IrSi in #62, Ir_Si–V_Si defect complex
functional: DFT-PBEsol
remark: the same calculation in r2SCAN missed its lab check on diffusion in compounds; the perfect crystal would probably distort at 0 K; the crystal distorts easily, so it may depend on the cell
migration barrier (along b): 0.88 eV

Zr in #194, vacancy-mediated titanium diffusion, occupying the Zr lattice site, associated with a missing Zr atom
functional: DFT (r2SCAN)
remark: not checked against measurements
migration barrier (within the (001) plane): 0.82 eV
upper bound on the migration barrier (in all three dimensions): 0.87 eV
top of the highest hop in which the guest moves (above the lowest guest-vacancy pair): 0.82 eV
solute-vacancy binding energy (positive if they attract): 0.02 eV

Ti5Si3 in #193, diffusion of interstitial cobalt
functional: DFT (r2SCAN)
remark: not checked against measurements
migration barrier (along [001]): 0.52 eV
upper bound on the migration barrier (in all three dimensions): 2.28 eV
solution energy at the highest saddle (against bulk Co): 1.22 eV

HfSi in #62, Si_Hf–V_Hf defect complex
functional: RPBE
remark: the same calculation in r2SCAN missed its lab check on diffusion in compounds; a lower path may exist
migration barrier (along a): 3.56 eV
activation energy of diffusion, formation plus migration (along a, stoichiometric crystal at 300 °C): 8.37 eV
migration barrier (along b): 2.55 eV
activation energy of diffusion, formation plus migration (along b, stoichiometric crystal at 300 °C): 7.36 eV
migration barrier counted from the lowest metastable state on its path (along b): 2.54 eV
migration barrier (along c): 2.83 eV

the Si vacancy on Si-terminated C49 HfSi2(021), ideal cut
functional: DFT (r2SCAN)
remark: this method missed its lab check on pure metals' adatoms; another, rearranged cut of this plane is lower; this ideal face wouldn't be stable in equilibrium
migration barrier (along [100]): 1.02 eV
activation energy of diffusion, formation plus migration (along [100], stoichiometric crystal at 300 °C): 1.56 eV
migration barrier counted from the lowest metastable state on its path (along [100]): 0.76 eV
migration barrier (across [100]): 1.77 eV
activation energy of diffusion, formation plus migration (across [100], stoichiometric crystal at 300 °C): 2.31 eV

HfN in #225, vacancy-mediated silver diffusion, occupying the Hf lattice site, associated with a missing Hf atom
functional: PBEsol on r2SCAN geometries
remark: not checked against measurements; activation energies built on it missed their lab check
migration barrier (in all three dimensions): 3.66 eV
top of the highest hop in which the guest moves (above the lowest guest-vacancy pair): 0.48 eV

Mo2C in #60, vacancy-mediated cobalt diffusion, on the Mo site, paired with a V_Mo, axes a < c < b
functional: HSE06 on r2SCAN geometries
remark: not checked against measurements; a lower path may be missing; a hybrid on so coarse a k-mesh is unreliable in a metal; activation energies built on it missed their lab check
migration barrier (along [001]): 3.18 eV

NiSi in Pnma, Pd migration by the vacancy mechanism, on Si's site, paired with a vacancy of Si, axes b < a < c
functional: PBEsol on r2SCAN geometries
remark: not checked against measurements; an upper bound; activation energies built on it missed their lab check
migration barrier (along [010]): 1.37 eV
upper bound on the migration barrier (in all three dimensions): 1.60 eV
top of the highest hop in which the guest moves (above the lowest guest-vacancy pair): 0.61 eV

bixbyite In2O3, diffusion of interstitial silver, path: the lowest for long-range travel, charge +1
functional: hybrid DFT (HSE06)
remark: not checked against measurements
migration barrier: 1.20 eV
migration volume (positive if pressure raises the barrier): 4.0 Å³
slope of the migration barrier with tensile biaxial strain in the (001) plane (minimum over orientations): -91 meV/%
slope of the migration barrier with tensile biaxial strain in the (001) plane (maximum over orientations): 5 meV/%
slope of the migration barrier with tensile strain under uniaxial stress along [110] (minimum over orientations): -34 meV/%
slope of the migration barrier with tensile strain under uniaxial stress along [110] (maximum over orientations): 37 meV/%

Hf in #194, diffusion of interstitial cobalt
functional: optB86b-vdW on r2SCAN geometries
remark: not checked against measurements; a lower path may be missing; activation energies built on it missed their lab check
migration barrier (along [001]): 0.26 eV
upper bound on the migration barrier (in all three dimensions): 0.40 eV

Cu adatom on Al-terminated θ-CuAl2(001), bulk-truncated surface, most stable termination
functional: DFT (r2SCAN)
remark: this method missed its lab check on pure metals' adatoms
migration barrier: 0.53 eV
activation energy of diffusion, formation plus migration (stoichiometric crystal at 300 °C): 1.18 eV

Ta2N in #162, diffusion of interstitial tungsten
functional: DFT (r2SCAN)
remark: not checked against measurements; a lower, disordered structure isn't counted
migration barrier (within the (001) plane): 1.02 eV
migration barrier (in all three dimensions): 1.23 eV
solution energy at the highest saddle (against bulk W): 10.08 eV

4H-SiC, diffusion of interstitial chromium, path: the lowest for long-range travel within one plane, charge 0
functional: DFT (r2SCAN)
remark: a change of spin could lower the barrier; not checked against measurements
migration barrier: 3.16 eV
migration volume (positive if pressure raises the barrier): 9.8 Å³

PtAl in #198, platinum monovacancy (V_Pt)
functional: DFT-PBEsol
remark: the same calculation in r2SCAN missed its lab check on diffusion in compounds
migration barrier: 2.38 eV
activation energy of diffusion, formation plus migration (stoichiometric crystal at 300 °C): 3.94 eV

Al SIA diffusion along the Σ3(112)[1-10] STGB of CsCl-type IrAl
functional: DFT (r2SCAN)
remark: not checked against measurements; a path might leave an antisite behind; may depend on the cell's width
migration barrier (along [11-1]): 1.21 eV
migration barrier in the easiest direction minus the bulk's: 0.36 eV
migration barrier in the easiest direction minus the bulk's, plus the segregation energy: -2.89 eV

Ti3SiC2 in #194, vacancy-mediated tungsten diffusion, occupying the Si lattice site, associated with a missing Si atom
functional: DFT (r2SCAN)
remark: not checked against measurements; activation energies built on it missed their lab check
migration barrier (within the (001) plane): 1.22 eV
top of the highest hop in which the guest moves (above the lowest guest-vacancy pair): 1.22 eV

diffusion of the Si self-interstitial along the Σ11 (113)[1-10] symmetric tilt grain boundary in fluorite CoSi2
functional: DFT (r2SCAN)
remark: not checked against measurements; may depend on the cell's width
migration barrier (along [1-10]): 1.36 eV
migration barrier (along [33-2]): 1.36 eV

Si adatom on Si-terminated fluorite NiSi2(111), bulk-truncated surface, most stable termination
functional: DFT-PBEsol
remark: the same calculation in r2SCAN missed its lab check on pure metals' adatoms; this ideal face wouldn't be stable in equilibrium
migration barrier: 1.08 eV

hexagonal close-packed Ru, ruthenium-vacancy-assisted migration of ruthenium-site gallium, path: the lowest for long-range travel
functional: DFT-PBEsol
migration barrier: 2.23 eV

the Al adatom on Al/Li-terminated L12 Al3Li(111), top atoms shifted to the lowest form found in the cut's own cell
functional: DFT (r2SCAN)
remark: this method missed its lab check on pure metals' adatoms; its lowest form is Al on Li's site plus Li adatom; this form of the face wouldn't be stable in equilibrium
migration barrier (along [10-1]): 1.14 eV
activation energy of diffusion, formation plus migration (along [10-1], stoichiometric crystal at 300 °C): 1.52 eV
migration barrier counted from the lowest metastable state on its path (along [10-1]): 0.82 eV
migration barrier (across [10-1]): 1.14 eV
activation energy of diffusion, formation plus migration (across [10-1], stoichiometric crystal at 300 °C): 1.52 eV
migration barrier counted from the lowest metastable state on its path (across [10-1]): 0.82 eV

diffusion of the Al vacancy along the coincidence interface of Al3Sc(111) with Si-terminated 3C-SiC(111), 4:13 supercell match, relative rotation 13.9°, with the strain (4.1% and 4.1%) applied to SiC
functional: DFT (r2SCAN)
remark: this method missed its lab check; an idealized interface
migration barrier (along [10-1]): 1.37 eV
migration barrier (along [-12-1]): 1.37 eV
migration barrier in the easiest direction minus the bulk's: 0.31 eV
migration barrier in the easiest direction minus the bulk's, plus the segregation energy: -0.46 eV

TaSi2 in #180, diffusion of interstitial copper
functional: PBEsol on r2SCAN geometries
remark: not checked against measurements
migration barrier (along [100]): 1.58 eV
migration barrier (in all three dimensions): 1.91 eV
solution energy at the highest saddle (against bulk Cu): 4.15 eV

TiN in #225, diffusion of interstitial lithium
functional: DFT (r2SCAN)
remark: not checked against measurements
migration barrier (in all three dimensions): 1.63 eV
solution energy at the highest saddle (against bulk Li): 5.77 eV

single Al adatom on the Al-terminated (110) surface of D0_22-Al3Ti, bulk-truncated surface, most stable termination
functional: DFT-PBEsol
remark: the same calculation in r2SCAN missed its lab check on pure metals' adatoms; uses lower magnetic states in which it wasn't relaxed
migration barrier (along [-110]): 0.56 eV
activation energy of diffusion, formation plus migration (along [-110], stoichiometric crystal at 300 °C): 0.80 eV
migration barrier (across [-110]): 0.84 eV
activation energy of diffusion, formation plus migration (across [-110], stoichiometric crystal at 300 °C): 1.08 eV

Rh2Si in #62, Si_Rh–V_Rh defect complex
functional: RPBE
remark: the same calculation in r2SCAN missed its lab check on diffusion in compounds
migration barrier (along a): 1.22 eV
activation energy of diffusion, formation plus migration (along a, stoichiometric crystal at 300 °C): 4.81 eV
migration barrier counted from the lowest metastable state on its path (along a): 1.18 eV
migration barrier (along b): 0.98 eV
activation energy of diffusion, formation plus migration (along b, stoichiometric crystal at 300 °C): 4.58 eV
migration barrier counted from the lowest metastable state on its path (along b): 0.94 eV

Ta4N3 in #139, diffusion of interstitial nickel, ordered phase of the alloy
functional: DFT (r2SCAN)
remark: not checked against measurements; a lower path may be missing
migration barrier (within the (001) plane): 4.04 eV
upper bound on the migration barrier (in all three dimensions): 4.30 eV
solution energy at the highest saddle (against bulk Ni): 6.47 eV

ScAl in #221, Al_Sc–V_Sc defect complex
functional: RPBE
remark: the same calculation in r2SCAN missed its lab check on diffusion in compounds
migration barrier: 1.36 eV
activation energy of diffusion, formation plus migration (stoichiometric crystal at 300 °C): 2.80 eV
migration barrier counted from the lowest metastable state on its path: 1.15 eV

Si adatom on Si/Ti-terminated C54 TiSi2(100), ideal cut, with a the shortest axis and c the longest
functional: RPBE
remark: the same calculation in r2SCAN missed its lab check on pure metals' adatoms; a lower path may exist; this ideal face wouldn't be stable in equilibrium; the path runs obliquely to this direction
migration barrier (along [0-11]): 1.25 eV
migration barrier (across [0-11]): 1.25 eV

WSi2 in #139, diffusion of interstitial copper
functional: RPBE on r2SCAN geometries
remark: not checked against measurements
migration barrier (within the (001) plane): 2.94 eV
upper bound on the migration barrier (in all three dimensions): 3.66 eV

diffusion of the O vacancy along the (101) twin boundary in monoclinic HfO2, defect charge +2
functional: DD-PBE0
remark: not checked against measurements; no finite-size charge correction
migration barrier (along [010]): 1.32 eV
migration barrier (along [-101]): 0.88 eV
migration barrier in the easiest direction minus the bulk's: 0.04 eV

cubic GaAs, diffusion of interstitial phosphorus, path: the lowest for long-range travel, charge -1
functional: DFT (r2SCAN)
migration barrier: 0.87 eV

W adatom on the bcc W(321) surface, extended 144-site supercell, bulk-truncated surface
functional: DFT-PBEsol
remark: the same calculation in r2SCAN missed its lab check
migration barrier (along [-111]): 0.98 eV